compound & case & method & remark & result \\
\hline
aqueous Si–N hydrolysis of the Si(OH)$_{3}$-NHSi(NH$_{2}$)$_{3}$ cluster model of SiN_x with water as the attacking species & neat H₂O, associative path, 3 added explicit H₂O & ωB97M-V/SMD//B3LYP-D4 & this method missed its lab check; the change with temperature is unreliable; ωB97M-V's Si-N barriers are far below those from measured etch rates & ΔG‡(80 °C, largest rise from reactants or any earlier minimum) 88.7 kJ/mol; log10 k (Eyring, per bond, k in s⁻¹, 80 °C, pure water) -0.3; ΔG‡(160 °C, largest rise from reactants or any earlier minimum) 102.9 kJ/mol; log10 k (Eyring, per bond, k in s⁻¹, 160 °C, pure water) 0.6 \\
cleavage of the Si–N bond of the silicon nitride cluster model Si(OH)$_{3}$-NHSiH$_{3}$ by HF in aqueous solution & no added explicit waters, c(etchant) = 1 mol dm⁻³, via an associative pathway & ωB97M-V/SMD//B3LYP-D4 & this method missed its lab check; the change with temperature is unreliable; ωB97M-V's Si-N barriers are far below those from measured etch rates & ΔG‡(80 °C, largest rise from reactants or any earlier minimum) 56.9 kJ/mol; log10 of the Eyring rate constant per bond (s⁻¹) at 80 °C and 1 M etchant 4.4 \\
Si–Ge bond cleavage in SiH$_{3}$-GeH$_{3}$ (SiGe cluster model) by HF$_{2}$⁻ and NH$_{4}$⁺ in aqueous solution & explicit solvation by 3 extra waters, 1 molar etchant in preassociated form, associative channel & ωB97M-V/SMD//B3LYP-D4 & this method missed its lab check; the change with temperature is unreliable; rough, as its top isn't a saddle; ωB97M-V's barriers for Ge and SiGe are far above those from measured etch rates & ΔG‡(80 °C, largest rise from reactants or any earlier minimum) 89.3 kJ/mol; decadic logarithm of the Eyring–Polanyi rate per bond in s⁻¹ at 80 °C with the pre-formed etchant complex at 1 mol dm⁻³ -0.3 \\
aqueous-phase oxidation of Si(GeH$_{3}$)(OH)$_{2}$-GeH$_{3}$ (a cluster representing SiGe) at the Si-Ge bond by the HO$_{2}$⁻ ion & 4 extra explicit H2O, [etchant] = 1 M, multistep oxidation pathway & ωB97M-V/SMD//B3LYP-D4 & this method missed its lab check; the change with temperature is unreliable; ωB97M-V's barriers for Ge and SiGe are far above those from measured etch rates & ΔG‡(80 °C, largest rise from reactants or any earlier minimum) 35.8 kJ/mol; log10 of the Eyring rate constant per bond (s⁻¹) at 80 °C and 1 M etchant 7.6 \\
aqueous cleavage of the Si-O bond of Si(OH)2-O in the ring Si(OH)2O(SiH2O) (a cluster model of strained SiO2) by HF2⁻ with NH4⁺ & explicit solvation by 3 extra waters, 1 molar etchant in preassociated form, associative channel & ωB97M-V/SMD//B3LYP-D4 & this method missed its lab check; the change with temperature is unreliable & ΔG‡(80 °C, largest rise from reactants or any earlier minimum) 33.5 kJ/mol; decadic logarithm of the Eyring–Polanyi rate per bond in s⁻¹ at 80 °C with the pre-formed etchant complex at 1 mol dm⁻³ 7.9 \\
aqueous wet-etch step in which water, with help from NH$_{3}$, breaks the Si-O bond of the low-k OSG model Si(OSiH$_{3}$)(CH$_{3}$)$_{2}$-OSiH$_{3}$ & 1 M etchant, 3 more waters treated explicitly, associative channel & ωB97M-V/SMD//B3LYP-D4 & this method missed its lab check; the change with temperature is unreliable & ΔG‡(80 °C, largest rise from reactants or any earlier minimum) 99.7 kJ/mol; log10 of the Eyring rate constant per bond (s⁻¹) at 80 °C and 1 M etchant -1.9 \\
OH⁻ attack on a Si(OSiH$_{3}$)(OH)$_{2}$-OSiH$_{3}$ cluster representing SiO$_{2}$ with Si–O bond rupture in aqueous medium & 1 extra explicit H2O, 1 M etchant, associative mechanism & ωB97M-V/SMD//B3LYP-D4 & this method missed its lab check; the change with temperature is unreliable; with so few waters the barrier may be far off & ΔG‡(80 °C, largest rise from reactants or any earlier minimum) 52.9 kJ/mol; log10 of the Eyring rate constant per bond (s⁻¹) at 80 °C and 1 M etchant 5.0 \\
SiH$_{2}$(OH)-SiH$_{3}$ + H$_{2}$O$_{2}$ + F⁻ in water, oxidation at the Si-Si bond (cluster model of silicon) & stepwise oxidation by 1 molar preassociated etchant with 3 added explicit waters & ωB97M-V/SMD//B3LYP-D4 & this method missed its lab check; the change with temperature is unreliable & ΔG‡(80 °C, largest rise from reactants or any earlier minimum) 70.2 kJ/mol; decadic logarithm of the Eyring–Polanyi rate per bond in s⁻¹ at 80 °C with the pre-formed etchant complex at 1 mol dm⁻³ 2.5 \\
oxidation of the In–As bond in the InAs cluster model In(OH)$_{2}$(H$_{2}$O)-AsH$_{2}$ by H$_{2}$O$_{2}$ in aqueous solution & 4 extra explicit H2O, [etchant] = 1 M, multistep oxidation pathway & ωB97M-V/SMD//B3LYP-D4 & this method missed its lab check; the change with temperature is unreliable; B3LYP-D4 and ωB97M-V disagree, so the saddle may be misplaced; probably too high, as this functional overestimates saddles with a long O-O bond; the metal has fewer neighbors than in many solids, so may react far more easily than its film; the metal may hold too few waters; ωB97M-V's barriers on metals are below measured ones & ΔG‡(80 °C, largest rise from reactants or any earlier minimum) 122.6 kJ/mol; log10 of the Eyring rate constant per bond (s⁻¹) at 80 °C and 1 M etchant -5.3 \\
oxidation of the Zn–Te bond in the ZnTe cluster model Zn(OH)(H$_{2}$O)$_{2}$-TeH by Br$_{2}$ in aqueous solution & 3 extra explicit H2O, [etchant] = 1 M, multistep oxidation pathway & ωB97M-V/SMD//B3LYP-D4 & this method missed its lab check; the change with temperature is unreliable; the metal has fewer neighbors than in many solids, so may react far more easily than its film; the metal may hold too few waters; ωB97M-V's barriers on metals are below measured ones & ΔG‡(80 °C, largest rise from reactants or any earlier minimum) 28.8 kJ/mol; log10 of the Eyring rate constant per bond (s⁻¹) at 80 °C and 1 M etchant 8.6 \\
aqueous Si-O scission with F⁻ as the etching species (SiF$_{3}$-OSi(OH)$_{3}$ cluster for SiO$_{2}$) & 1 extra explicit H2O, 1 M etchant, associative mechanism & ωB97M-V/SMD//B3LYP-D4 & this method missed its lab check; the change with temperature is unreliable; with so few waters the barrier may be far off & ΔG‡(80 °C, largest rise from reactants or any earlier minimum) 72.0 kJ/mol; log10 of the Eyring rate constant per bond (s⁻¹) at 80 °C and 1 M etchant 2.2 \\
Ge–Si bond cleavage in Ge(SiH$_{3}$)$_{2}$(OH)-SiH$_{3}$ (SiGe cluster model) by HF$_{2}$⁻ and NH$_{4}$⁺ in aqueous solution & extra explicit H2O: 3, etchant: 1 mol/L, preassociated, pathway: direct, no adduct & ωB97M-V/SMD//B3LYP-D4 & this method missed its lab check; the change with temperature is unreliable; ωB97M-V's barriers for Ge and SiGe are far above those from measured etch rates & ΔG‡(80 °C, largest rise from reactants or any earlier minimum) 165.1 kJ/mol; decadic logarithm of the Eyring–Polanyi rate per bond in s⁻¹ at 80 °C with the pre-formed etchant complex at 1 mol dm⁻³ -11.6 \\
aqueous Si-O scission with F⁻ as the etching species (Si(OH)$_{2}$F-OSi(OH)$_{3}$ cluster for SiO$_{2}$) & 1 M etchant, 4 more waters treated explicitly, associative channel & ωB97M-V/SMD//B3LYP-D4 & this method missed its lab check; the change with temperature is unreliable & ΔG‡(80 °C, largest rise from reactants or any earlier minimum) 62.7 kJ/mol; log10 of the Eyring rate constant per bond (s⁻¹) at 80 °C and 1 M etchant 3.6 \\
the aqueous cleavage of the Zr-O bond of Zr(OH)3-OZr(OH)3 (a cluster model of ZrO2) by acid hydrolysis with H3O⁺ & 2 further explicit waters, etchant at 1 mol/L, hydrolysis & ωB97M-V/SMD//B3LYP-D4 & this method missed its lab check; the change with temperature is unreliable; the metal has fewer neighbors than in many solids, so may react far more easily than its film; the metal may hold too few waters; ωB97M-V's barriers on metals are below measured ones; forms with a further bridge, which can be much lower, were left out & ΔG‡(80 °C, largest rise from reactants or any earlier minimum) 47.0 kJ/mol; log10 of the Eyring rate constant per bond (s⁻¹) at 80 °C and 1 M etchant 5.9; ΔG‡(160 °C, largest rise from reactants or any earlier minimum) 47.8 kJ/mol; log10 of the Eyring rate constant per bond (s⁻¹) at 160 °C and 1 M etchant 7.2 \\
aqueous peracetic acid–HF oxidation of the Si–Si bond of SiH$_{2}$(OH)–SiH$_{3}$ as a molecular model of silicon & stepwise oxidation by 1 molar preassociated etchant with 3 added explicit waters & ωB97M-V/SMD//B3LYP-D4 & this method missed its lab check; the change with temperature is unreliable & ΔG‡(80 °C, largest rise from reactants or any earlier minimum) 96.6 kJ/mol; decadic logarithm of the Eyring–Polanyi rate per bond in s⁻¹ at 80 °C with the pre-formed etchant complex at 1 mol dm⁻³ -1.4 \\
the aqueous cleavage of the Ge-O bond of Ge(OH)3-OSiH3 (a cluster model of SiGe's oxide) by acid hydrolysis with H3O⁺ & 2 further explicit waters, etchant at 1 mol/L, associative path & ωB97M-V/SMD//B3LYP-D4 & this method missed its lab check; the change with temperature is unreliable; probably too high, as the hydronium must stay beside the bond & ΔG‡(80 °C, largest rise from reactants or any earlier minimum) 66.4 kJ/mol; log10 of the Eyring rate constant per bond (s⁻¹) at 80 °C and 1 M etchant 3.0; ΔG‡(160 °C, largest rise from reactants or any earlier minimum) 82.0 kJ/mol; log10 of the Eyring rate constant per bond (s⁻¹) at 160 °C and 1 M etchant 3.1 \\
aqueous Si-H bond oxidation of an edge Si(OH)-H on a Si₁₀ cluster model of H-terminated Si(100), by H$_{2}$O$_{2}$ (with HCl) & stepwise oxidation by 1 molar preassociated etchant with 3 added explicit waters & ωB97M-V/SMD//B3LYP-D4 & this method missed its lab check; the change with temperature is unreliable & ΔG‡(80 °C, largest rise from reactants or any earlier minimum) 122.1 kJ/mol; decadic logarithm of the Eyring–Polanyi rate per bond in s⁻¹ at 80 °C with the pre-formed etchant complex at 1 mol dm⁻³ -5.2 \\
Sn–O bond scission in Sn(OH)$_{2}$F-OSn(OH)$_{3}$, a molecular model of SnO$_{2}$, via acidic hydrolysis with H$_{3}$O⁺ in water & 3 additional explicit water molecules, 1 M etchant, hydrolysis & ωB97M-V/SMD//B3LYP-D4 & this method missed its lab check; the change with temperature is unreliable; the metal has fewer neighbors than in many solids, so may react far more easily than its film; the metal may hold too few waters; ωB97M-V's barriers on metals are below measured ones; forms with a further bridge, which can be much lower, were left out & ΔG‡(80 °C, largest rise from reactants or any earlier minimum) 51.5 kJ/mol; log10 of the Eyring rate constant per bond (s⁻¹) at 80 °C and 1 M etchant 5.2; ΔG‡(160 °C, largest rise from reactants or any earlier minimum) 53.1 kJ/mol; log10 of the Eyring rate constant per bond (s⁻¹) at 160 °C and 1 M etchant 6.6 \\
aqueous oxidation of the Si-H bond of SiH-H on an edge of a ten-atom cage cut from silicon and capped with H, as on a (100) face (a cluster model of silicon) by ClO⁻ & 3 extra explicit H2O, [etchant] = 1 M, multistep oxidation pathway & ωB97M-V/SMD//B3LYP-D4 & this method missed its lab check; the change with temperature is unreliable; only the oxidant's O transfer was searched, and its Cl transfer may be much faster & ΔG‡(80 °C, largest rise from reactants or any earlier minimum) 105.2 kJ/mol; log10 of the Eyring rate constant per bond (s⁻¹) at 80 °C and 1 M etchant -2.7 \\
aqueous cleavage of the Si-N bond of SiCl(OH)2-NHSiH3 (a cluster model of nitride with leftover Cl) by two HF & explicit solvation by 3 extra waters, 1 molar etchant in preassociated form, associative channel & ωB97M-V/SMD//B3LYP-D4 & this method missed its lab check; the change with temperature is unreliable; ωB97M-V's Si-N barriers are far below those from measured etch rates & ΔG‡(80 °C, largest rise from reactants or any earlier minimum) 59.9 kJ/mol; decadic logarithm of the Eyring–Polanyi rate per bond in s⁻¹ at 80 °C with the pre-formed etchant complex at 1 mol dm⁻³ 4.0 \\
reaction in water in which H$_{2}$O$_{2}$, acting with the H$_{3}$O⁺ cation, oxidizes the In–P bond of In(OH)$_{2}$(H$_{2}$O)-PH$_{2}$ (a molecular model of InP) & stepwise oxidation by 1 molar preassociated etchant with 3 added explicit waters & ωB97M-V/SMD//B3LYP-D4 & this method missed its lab check; the change with temperature is unreliable; probably too high, as this functional overestimates saddles with a long O-O bond; the metal has fewer neighbors than in many solids, so may react far more easily than its film; the metal may hold too few waters; ωB97M-V's barriers on metals are below measured ones & ΔG‡(80 °C, largest rise from reactants or any earlier minimum) 108.8 kJ/mol; decadic logarithm of the Eyring–Polanyi rate per bond in s⁻¹ at 80 °C with the pre-formed etchant complex at 1 mol dm⁻³ -3.2 \\
aqueous cleavage of the In-O bond of In(OH)2(H2O)-OZn(OH)(H2O)2 (a cluster model of an oxide of In, Ga, Zn or Sn, such as IGZO or ITO) by F⁻ & 3 additional explicit waters, etchant concentration 1 mol/L, via initial coordination of the entering group to the metal & ωB97M-V/SMD//B3LYP-D4 & this method missed its lab check; the change with temperature is unreliable; the metal has fewer neighbors than in many solids, so may react far more easily than its film; the metal may hold too few waters; ωB97M-V's barriers on metals are below measured ones; forms with a further bridge, which can be much lower, were left out & ΔG‡(80 °C, largest rise from reactants or any earlier minimum) 39.1 kJ/mol; log10 of the Eyring rate constant per bond (s⁻¹) at 80 °C and 1 M etchant 7.1 \\
Si-Cl cleavage reaction between the OH⁻ anion and halogen-etched silicon in aqueous media (cluster model: Si(SiH$_{3}$)$_{3}$-Cl) & microsolvated with 1 extra H2O, 1 mol·L⁻¹ etchant, adduct-free direct route & ωB97M-V/SMD//B3LYP-D4 & this method missed its lab check; the change with temperature is unreliable; rough, as its top isn't a saddle; with so few waters the barrier may be far off & ΔG‡(80 °C, largest rise from reactants or any earlier minimum) 36.5 kJ/mol; log10 of the Eyring rate constant per bond (s⁻¹) at 80 °C and 1 M etchant 7.5 \\
the aqueous cleavage of the Si-O bond of Si(CH2OH)(OH)2-OSiH3 (a cluster model of a low-k film or a silane's monolayer) by HF2⁻ & 3 further explicit waters, etchant at 1 mol/L, associative path & ωB97M-V/SMD//B3LYP-D4 & this method missed its lab check; the change with temperature is unreliable & ΔG‡(80 °C, largest rise from reactants or any earlier minimum) 52.0 kJ/mol; log10 of the Eyring rate constant per bond (s⁻¹) at 80 °C and 1 M etchant 5.2 \\
aqueous Si–Si bond cleavage in Si(SiH$_{3}$)$_{2}$F-SiH$_{3}$ (a cluster model of silicon) by H2O with the assistance of NH$_{3}$ & 1 M etchant, 3 more waters treated explicitly, associative channel & ωB97M-V/SMD//B3LYP-D4 & this method missed its lab check; the change with temperature is unreliable & ΔG‡(80 °C, largest rise from reactants or any earlier minimum) 56.7 kJ/mol; log10 of the Eyring rate constant per bond (s⁻¹) at 80 °C and 1 M etchant 4.5 \\
oxidation of the Si–Ge bond in the SiGe cluster model Si(GeH$_{3}$)(OH)$_{2}$-GeH$_{3}$ by H$_{2}$O$_{2}$ in aqueous solution & 2 extra explicit H2O, [etchant] = 1 M, multistep oxidation pathway & ωB97M-V/SMD//B3LYP-D4 & this method missed its lab check; the change with temperature is unreliable; a lower path may exist; ωB97M-V's barriers for Ge and SiGe are far above those from measured etch rates & ΔG‡(80 °C, largest rise from reactants or any earlier minimum) 111.5 kJ/mol; log10 of the Eyring rate constant per bond (s⁻¹) at 80 °C and 1 M etchant -3.6 \\
Si–O bond cleavage in Si(OSiH$_{3}$)F$_{2}$-OSiH$_{3}$ (a cluster model of SiO$_{2}$) by H$_{3}$PO$_{4}$ in aqueous solution & 1 M etchant, 6 more waters treated explicitly, associative channel & ωB97M-V/SMD//B3LYP-D4 & this method missed its lab check; the change with temperature is unreliable & ΔG‡(80 °C, largest rise from reactants or any earlier minimum) 79.9 kJ/mol; log10 of the Eyring rate constant per bond (s⁻¹) at 80 °C and 1 M etchant 1.1; ΔG‡(160 °C, largest rise from reactants or any earlier minimum) 99.0 kJ/mol; log10 of the Eyring rate constant per bond (s⁻¹) at 160 °C and 1 M etchant 1.0 \\
Si–Si bond oxidation by H$_{2}$O$_{2}$ in the presence of HF in water (SiH$_{2}$F-SiH$_{3}$ cluster model of Si) & 3 extra explicit H2O, preassociated etchant at 1 mol/L, concerted oxidation & ωB97M-V/SMD//B3LYP-D4 & this method missed its lab check; the change with temperature is unreliable & ΔG‡(80 °C, largest rise from reactants or any earlier minimum) 85.9 kJ/mol; decadic logarithm of the Eyring–Polanyi rate per bond in s⁻¹ at 80 °C with the pre-formed etchant complex at 1 mol dm⁻³ 0.2 \\
aqueous cleavage of the Zn-O bond of Zn(OH)(H2O)2-OIn(OH)2(H2O) (a cluster model of an oxide of In, Ga, Zn or Sn, such as IGZO or ITO) by H2O2 (keeping its O-O bond) & 3 additional explicit waters, etchant concentration 1 mol/L, via initial coordination of the entering group to the metal & ωB97M-V/SMD//B3LYP-D4 & this method missed its lab check; the change with temperature is unreliable; the metal has fewer neighbors than in many solids, so may react far more easily than its film; the metal may hold too few waters; ωB97M-V's barriers on metals are below measured ones; forms with a further bridge, which can be much lower, were left out & ΔG‡(80 °C, largest rise from reactants or any earlier minimum) 34.1 kJ/mol; log10 of the Eyring rate constant per bond (s⁻¹) at 80 °C and 1 M etchant 7.8 \\
OH⁻ attack on a Ti(OH)$_{3}$-OTi(OH)$_{3}$ cluster representing TiO$_{2}$ with Ti–O bond rupture in aqueous medium & 4 additional explicit water molecules, 1 M etchant, hydrolysis & ωB97M-V/SMD//B3LYP-D4 & this method missed its lab check; the change with temperature is unreliable; the metal has fewer neighbors than in many solids, so may react far more easily than its film; the metal may hold too few waters; ωB97M-V's barriers on metals are below measured ones; forms with a further bridge, which can be much lower, were left out & ΔG‡(80 °C, largest rise from reactants or any earlier minimum) 38.0 kJ/mol; log10 of the Eyring rate constant per bond (s⁻¹) at 80 °C and 1 M etchant 7.2 \\
rupture of the Si–N bond of Si(NHSiH$_{3}$)(OH)$_{2}$-NHSiH$_{3}$ (a molecular model of silicon nitride) by the OH⁻ anion together with the N(CH$_{3}$)$_{4}$⁺ cation in water & explicit solvation by 3 extra waters, 1 molar etchant in preassociated form, associative channel & ωB97M-V/SMD//B3LYP-D4 & this method missed its lab check; the change with temperature is unreliable; ωB97M-V's Si-N barriers are far below those from measured etch rates & ΔG‡(80 °C, largest rise from reactants or any earlier minimum) 60.9 kJ/mol; decadic logarithm of the Eyring–Polanyi rate per bond in s⁻¹ at 80 °C with the pre-formed etchant complex at 1 mol dm⁻³ 3.9 \\
Ge–Ge bond oxidation in Ge(OH)$_{2}$F-GeH$_{3}$ (a germanium cluster model) by H$_{2}$O$_{2}$ in aqueous solution & 3 extra explicit H2O, [etchant] = 1 M, multistep oxidation pathway & ωB97M-V/SMD//B3LYP-D4 & this method missed its lab check; the change with temperature is unreliable; ωB97M-V's barriers for Ge and SiGe are far above those from measured etch rates & ΔG‡(80 °C, largest rise from reactants or any earlier minimum) 127.3 kJ/mol; log10 of the Eyring rate constant per bond (s⁻¹) at 80 °C and 1 M etchant -6.0 \\